At the PBE level, Pb2ZrTiO6 (space group Pmm2) shows a lattice constant a of 4.034 Å, a lattice constant b of 7.987 Å, a lattice constant c of 4.451 Å, a density of 7.520 g/cm³, a mean distance to the nearest neighbour of 2.044 Å and a shortest distance from Zr to its first shell of neighbours of 1.958 Å. At the MACE-MPA-0 (machine-learned potential) level, LaBiAl2O6 (space group Imm2) shows a formation energy of -2.8 eV/atom. According to MEAM (force field), B1 AlN (biaxially strained by +1.6% in the (111) plane, cell otherwise fixed) has a lowest optical phonon at the zone centre (negative if imaginary) of 382.2 cm⁻¹. At the PBE level, Bi2RuFeO6 (space group R3) (+1.6% equibiaxial strain in (0001)) shows a density of states within about 0.2 eV of the Fermi level of 0.732 states/eV per atom, a spin polarisation near the Fermi level of 25.69 %, a largest spin moment on one atom of 3.682 μB, an energy relative to the unstrained cell of 4.504 meV/atom and a mean in-plane stress, positive in tension of 3.520 GPa.